compound; space group; theory; result
tetragonal BiSn2La4; I-42d, tetragonal; r2SCAN; La atomic magnetic moment μ(La) 0.09 μ_B
orthorhombic Np2NiLiS5; Cmc21, orthorhombic; r2SCAN; Ni atomic magnetic moment μ(Ni) -1.21 μ_B
rock salt EuS; Fm-3m, cubic; r2SCAN+rVV10; "Eu atomic magnetic moment μ(Eu) 6.77 μ_B; S atomic magnetic moment μ(S) -0.07 μ_B"
tetragonal Ni15Hf; P4/mmm, tetragonal; r2SCAN; Hf atomic magnetic moment μ(Hf) -0.06 μ_B
SrInPuO6; P-31c; r2SCAN; "Pu atomic magnetic moment μ(Pu) 1.20 μ_B; O atomic magnetic moment μ(O) -0.07 μ_B"
cubic Mo3TiN4; Pm-3m, cubic; r2SCAN; Ti atomic magnetic moment μ(Ti) -0.04 μ_B
monoclinic TiCe4O4Se4; C2/m, monoclinic; r2SCAN; Ti atomic magnetic moment μ(Ti) 0.28 μ_B
cubic VTiF6; Fm-3m, cubic; r2SCAN+U; "Ti atomic magnetic moment μ(Ti) 0.21 μ_B; V atomic magnetic moment μ(V) 2.09 μ_B"
cubic PtFe7; Im-3m, cubic; r2SCAN; Pt atomic magnetic moment μ(Pt) 0.58 μ_B
orthorhombic Fe2Mn4P3; Amm2, orthorhombic; r2SCAN; Fe atomic magnetic moment μ(Fe) 2.67 μ_B
rhombohedral TaEu3O6; R-3, rhombohedral; r2SCAN; Eu atomic magnetic moment μ(Eu) 6.43 μ_B
monoclinic AmK3F7; Cm, monoclinic; r2SCAN; Am atomic magnetic moment μ(Am) 4.53 μ_B
hexagonal Sn3MgSc5; P63/mcm, hexagonal; r2SCAN; Sn atomic magnetic moment μ(Sn) -0.07 μ_B
trigonal RhCoBiO6; P312, trigonal; r2SCAN+U; "Rh atomic magnetic moment μ(Rh) 0.56 μ_B; O atomic magnetic moment μ(O) 0.10 μ_B"
rhombohedral Ni2Co7Y3; R-3m, rhombohedral; r2SCAN; Ni atomic magnetic moment μ(Ni) 0.47 μ_B
Ba2CuZnSb2F14; C2/c; r2SCAN; Cu atomic magnetic moment μ(Cu) 0.76 μ_B